Computed values

DFT-r2SCAN gives hexagonal CW ((11-20) plane strained biaxially by -3%) a DOS near E_F (about ±0.2 eV) of 0.135 states/eV per atom, a strain energy of 56.57 meV per atom and an average in-plane stress (tensile positive) of -30.18 GPa.
MS-PBEl gives hexagonal scandium aluminum carbide (Sc₃AlC) in P6₃/mmc, no. 194 a DOS near E_F (about ±0.2 eV) of 0.269 states/eV per atom.
DFT-PBEsol predicts that trigonal intermetallic SrMgCd₂Zn₂ in P-3m1, no. 164 has a DOS near E_F (about ±0.2 eV) of 0.458 states/eV per atom, a direction-averaged ω_p of 5.628 eV, a basal-plane Drude plasma energy ħω_p of 6.438 eV, a ħω_p,c of 3.482 eV, a direction-averaged resistivity scaling figure of merit (ρ_0λ) of 13.01 10⁻¹⁶ Ω m² and a basal-plane resistivity scaling figure of merit (ρ_0λ) of 10.60 10⁻¹⁶ Ω m².
HISS predicts that W5Ag in Cmmm (-1% biaxial strain in the (001) plane) has a DOS near E_F (about ±0.2 eV) of 0.447 states/eV per atom, a strain energy of 5.672 meV per atom and an average in-plane stress (tensile positive) of -5.821 GPa.
DFT (LDA) gives tetragonal intermetallic Pd₃CuGa₂ in P4/mmm, no. 123 a DOS near E_F (about ±0.2 eV) of 0.335 states/eV per atom.
DFT-PBEsol predicts that tetragonal intermetallic Mg₅PdAl in P4/mmm, no. 123 (lattice fixed to that of Mg₅PdIn) has a DOS near E_F (about ±0.2 eV) of 0.346 states/eV per atom.
MS1 gives orthorhombic scandium hafnium selenide (Sc₂HfSe₄) in Cmmm, no. 65 a DOS near E_F (about ±0.2 eV) of 0.468 states/eV per atom.
DFT-HSE06 predicts that hexagonal C₂NbSi in P6₃mc, no. 186 has a DOS near E_F (about ±0.2 eV) of 0.328 states/eV per atom.